Formula  Symmetry  Case  Theory  Remark  Result
CH3C(C)N adsorbed on Mo(321)  -  -  optB88-vdW//rev-vdW-DF2  the same calculation in rev-vdW-DF2 missed its lab check  reaction energy to form it from the gases CH4, NH3 and H2 1.53 eV
bare Ru(0001)  -  reaction TiCl4 → TiCl4* (between the inhibitors) at a full inhibitor layer of bis(dimethylamino)dimethylsilane (bound by SiMe2(NMe2)2 → SiC6H17N2* + ½ H2; 1.9 per nm²), 1.57 nm² cell, gas at 10 Pa  transition-state theory on rev-vdW-DF2//r²SCAN+rVV10  not checked against measurements; from a constrained structure, not a true saddle; the inhibitors move aside, over an unknown barrier; the top may be a constrained point on the way into the layer; with estimated vibrations  log10 of the reactive sticking probability at 250 °C -0.7
an O vacancy near the interface of monoclinic HfO2(001) on amorphous SiO2  -  4.6 Å into the amorphous SiO2 from interface 2, at a site bonded to 2 Si  TASK  one site in one model; not converged with the cell's size; the same calculation in HSE06 missed its lab check  effective electron correlation energy, U_eff, of the defect in charge state +1 -1.57 eV
amorphous In-Ga-Zn-O (In:Ga:Zn = 2:1:1)  -  O atom (bonded to 3 In; 3.32 Å from the defect) at an O vacancy holding one H (charge +1; as H on metal; the missing O was bonded to 2 In and 2 Zn; nearest metals Zn at 2.0 Å, In at 2.2 Å, In at 2.2 Å, Zn at 2.5 Å and Zn at 3.5 Å)  LAK on r²SCAN geometries  such values missed their lab check; a learned potential made the glass  NQCC C_Q for ¹⁷O 4.13 MHz
bixbyite In2O3  Ia-3, no. 206  oxygen divacancy (V_O–V_O), μ_tot(q = +3) = 1 μB, μ_tot(q = +2) = 0 μB, q = +3 in a metastable atomic configuration  r2SCAN  one charge is never the lowest (negative U); the pair isn't bound at some charges; such values missed their lab check  luminescence band width at 0 K for capture of an electron by the defect with charge +3 0.34 eV
clean, unfunctionalized surface of amorphous HfO2  -  full inhibitor layer of (dimethylamino)trimethylsilane (bound by SiMe3(NMe2) → SiC3H9* + C2H6N*), supercell area 1.19 nm², surface density 0.8 molecules per nm²  r²SCAN+rVV10  one more molecule would fit; one patch of a glass that a learned potential made; sensitive to the site  van der Waals footprint of the molecules as a fraction of the surface area 0.43; maximum opening diameter 6.2 Å; mean h_top of the molecules, measured from the surface 3.9 Å
gaseous Ta(SH)4⁻  -  singlet, anion of: tetrakis(sulfanyl)tantalum  ωB97X-D3(BJ)  a ground state's spin is unsure  energy of zero-point vibrations 1.016 eV
reaction Al(acac)(CH3)2* → Al(CH3)2* + acac* on Rh(111)  -  acac: acetylacetonate  harmonic transition-state theory on r²SCAN+rVV10//rev-vdW-DF2  the same calculation in rev-vdW-DF2 missed its lab check on barriers; a bond is so stretched that an adsorbate may be little more than its pieces; the slab's lower magnetic state isn't used  lg(k_fwd/s⁻¹) at 200 °C 1.7; lg(k_fwd/s⁻¹) at 300 °C 4.0; lg(k_fwd/s⁻¹) at 400 °C 5.6
CH3NH* dissociation to CH3N* and H* on C54-phase TiSi2(131) with mixed Si/Ti termination (indexed with a < b < c)  -  -  optB88-vdW//rev-vdW-DF2  not checked against measurements  ΔE of reaction with adsorbates at infinite separation -0.42 eV
amorphous In-Ga-Zn-O (In:Ga:Zn = 4:2:3)  -  O atom (neighbours Zn at 1.99 Å (which has 4 O), In at 2.07 Å (4 O), In at 2.10 Å (6 O), Zn at 2.47 Å (4 O); 2.62 Å from the defect) at interstitial H (charge -1; as H on metal; nearest metals Zn at 1.7 Å, In at 2.0 Å, Zn at 2.4 Å, Ga at 3.2 Å and In at 3.2 Å)  r2SCAN  such values missed their lab check; a learned potential made the glass; usually not the lowest form at this charge  NQCC C_Q for ¹⁷O 5.08 MHz; η (EFG) 0.20
dissociation of SiH2I* into SiHI* and H* on the Si-terminated TiSi(210) surface (lattice parameters b < c < a)  -  -  rev-vdW-DF2  not checked against measurements  ΔE of reaction with adsorbates at infinite separation 0.04 eV
SiO2 (amorphous, surface OH: 4.1 nm⁻²)  -  gain peak (mostly the O-H stretch of hydrogen-bonded OH bonded to Si; the lower in wavenumber of 2 such) in the infrared difference spectrum (after less before, reacting groups only, field normal to the surface, 20 cm-1 line width) of the step O-H* + O-Hf(C5H5)(NMe2)2* → (O)2Hf(C5H5)(NMe2)* + HNMe2 (earlier: HfCp(NMe2)3 binds at O-H and loses NMe2 as HNMe2), A_cell = 1.5 nm²  r²SCAN+rVV10  not checked against measurements; one small patch, and a learned potential made the glass; the product may have lower forms  increase in infrared intensity per cell (equivalent single line of the same height) 350 km/mol